Calculated properties

a mean-field microkinetic model on optB88-vdW//rev-vdW-DF2 (worse than guessing on published processes) gives Cu(111) substrate under thermal ALD of Cu (Cu(dmap)2 dose, then O$_{2}$, then H$_{2}$) (doses: 10 Pa for 2 s then 100 Pa for 10 s then 100 Pa for 10 s, with 5 s purges, dmap: 1-dimethylamino-2-propoxide) (remark: this model missed its lab check; deposition by the precursor itself is probably false at low temperatures; the precursor already loosens a ligand as it lands; the model has no sink for the precursor's carbon, so any that stays limits growth; saturation is unsure, as dense layers rebuild the surface; unlimited, CVD-like growth from an endless supply of gas, with solid Cu3N (which is unstable to its elements at 300 °C, and so stands for an impure film) favoured) a net growth per cycle (GPC) of Cu at 200 °C of 8200 atoms/nm².